DFT results

InAs (F$\bar{4}$3m), sheared along [$\bar{1}$$\bar{1}$2] on (111), cell otherwise free to relax by r2SCAN => separation of the indium–arsenic neighbours most extended by the load when sheared to 17.5% strain 2.682 angstrom, separation of the indium–arsenic neighbours most extended by the load when sheared to 21% strain 2.702 angstrom, separation of the indium–arsenic neighbours most extended by the load when sheared to 24.5% strain 2.727 angstrom, separation of the indium–arsenic neighbours most extended by the load when sheared to 28% strain 2.755 angstrom, separation of the indium–arsenic neighbours most extended by the load when sheared to 31.5% strain 2.789 angstrom, separation of the indium–arsenic neighbours most extended by the load when sheared to 35% strain 2.829 angstrom